First-principles data

A Ga dopant on a Ge site in β-germanium disulphide (space group P2_1/c) (site 4e at 0.17 0.69 0.78) was studied in r2SCAN+rVV10 with HSE06 band edges, where its unpaired electrons (charge +1) equals 0.00, its unpaired electrons (charge 0) equals 1 and its unpaired electrons (charge -1) equals 0.00. Interstitial O in CuNbO3 (space group P21/c) was studied in r2SCAN with HSE06 band edges (remark: further charges may be stable), where its emission width at 300 K (electron capture at charge 0) equals 0.31 eV. Within r2SCAN+rVV10, the (100) surface of ordered Mg0.75Cd0.25Te (space group P-43m) (top layer half a plane of Mg, then 2 Te) is found to have a surface energy of 0.6 J/m². Within HSE06, Al on Sn's site in MgBeSn2As4 (space group I-4) (site 2d at 0 0.5 0.75) is found to have a transition level above valence band (0/-1) of 0.04 eV and a transition level below conduction band (0/-1) of 1.23 eV. Within r2SCAN+rVV10 with HSE06 band edges, a Te-on-Cd antisite in ordered Hg0.5Cd0.5Te (space group Pmn2_1) (in the growth that favours it most) is found to have a formation energy with Fermi level in mid gap of 1.27 eV. The (10-11) surface of hexagonal Fe3Sn (top layer 2 Fe, then Sn) was studied in r2SCAN, where its work function equals 4.0 eV. Within r2SCAN+rVV10 with HSE06 band edges, Te vacancy in Sr2YAlTe5 (space group Cmc21) (site 4a at 0 0.5 0.42) (remark: further charges may be stable) is found to have a zero phonon line (electron capture at charge +2) of 1.01 eV and a relaxation energy (electron capture at charge +2) of 0.86 eV. The (001) surface of Rb2CoCl4 (space group Pnma) (ending in Rb over 2 Cl) was studied in r2SCAN+U+rVV10, where its outer atoms move out from slab middle (Rb) equals -0.08 Å. Within PBE0, a Ge dopant on a Ga site next to a Zr dopant on a Ga site in monoclinic gallium sesquioxide is found to have a binding energy (positive if they attract) (Ge_Ga(+1) + Zr_Ga(+1) → Ge_Ga–Zr_Ga(+2)) of -0.32 eV. Within HSE06, a C dopant on an As site next to a missing Al atom in aluminium arsenide (remark: C_As–v_Al can rearrange into a lower defect; v_Al can rearrange into a lower defect) is found to have a binding energy (positive if they attract) (C_As(-1) + v_Al(0) → C_As–v_Al(-1)) of -0.27 eV, a binding energy (positive if they attract) (C_As(-1) + v_Al(-1) → C_As–v_Al(-2)) of -0.50 eV and a binding energy (positive if they attract) (C_As(-1) + v_Al(-2) → C_As–v_Al(-3)) of -0.76 eV. Within r2SCAN, a random alloy of SrNb0.5Ge0.5O3 (space group Pm-3m) is found to have a mean sizes of spin moments in atomic spheres (Nb) of 0.31 μB. The (100) surface of U4Tc7Ge6 (space group Im-3m) (ending in U4Tc2 over Ge) was studied in r2SCAN, where its work function equals 3.5 eV. Within r2SCAN, YTa3N6 (space group P21/m) is found to have a theoretical least direct gap of 0.84 eV and a theoretical band gap with spin-orbit coupling of 0.82 eV. A missing Al atom in ordered Ga0.5Al0.5Te (space group P-6m2) was studied in r2SCAN+rVV10 with HSE06 band edges, where its transition level above valence band (0/-1) equals 0.05 eV and its transition level below conduction band (0/-1) equals 1.14 eV. rhodium triiodide (space group C2/m) was studied in r2SCAN+rVV10, where its layer electron affinity equals 4.34 eV, its layer thickness between outermost nuclei equals 3.02 Å, its layer strain when freed equals 0.0 %, its layer spacing in the crystal equals 6.51 Å and its shortest contact between layers equals 4.06 Å. Within r2SCAN, a random alloy of Si0.967Ta0.033C (space group F-43m) is found to have a mixing energy of 46.9 meV/atom, an interaction parameter of 2.912 eV per shared site, a net spin moment of 0.00 μB/atom, a density of 3.59 g/cm³ and a volume above Vegard's law of 0.1 %. Within r2SCAN, the (101) surface of YPdGa (space group Pnma) (top layer YPd, then Y) is found to have a surface energy of 1.2 J/m². Within r2SCAN, the (10-10) surface of Ca2RhAl3 (space group P6_3/mmc) (top layer Ca2Al, then 2 Al) is found to have an outer atoms move out from slab middle (Al) of -0.05 Å and an outer atoms move out from slab middle (Ca) of 0.05 Å. A F dopant on an O site in strontium metagermanate (space group P-1) (site 2i at 0.04 0.41 0.4, in the growth that favours it most) was studied in r2SCAN with HSE06 band edges, where its formation energy with Fermi level in mid gap equals 0.37 eV. Within r2SCAN with HSE06 band edges, a missing Zn atom in ordered Mg0.5Zn0.5S (space group Pmc2_1) (remark: further charges may be stable) is found to have a transition level above valence band (+3/+2) of 0.28 eV, a transition level below conduction band (+3/+2) of 3.60 eV, a transition level above valence band (+2/0) of 0.80 eV, a transition level below conduction band (+2/0) of 3.08 eV, a transition level above valence band (-1/-2) of 1.90 eV and a transition level below conduction band (-1/-2) of 1.98 eV. Within r2SCAN with HSE06 band edges, a S interstitial in diiridium trisulfide (space group Pbcn) (in the growth that favours it most) is found to have a formation energy with Fermi level in mid gap of 5.75 eV. The (331) surface of TaRhSn (space group F-43m) (ending in half a plane of Ta over Rh) was studied in r2SCAN, where its work function equals 4.5 eV. Within HSE06, the (110) surface of Ca3VN3 (space group Cmcm) (top layer Ca, then N and Ca, from the bulk band edges) is found to have an ionization potential of 2.6 eV. Within r2SCAN, the (110) surface of CaMg4Sn2 (space group P4_2/mnm) (top layer 2 Mg, then Sn) is found to have a work function of 3.4 eV.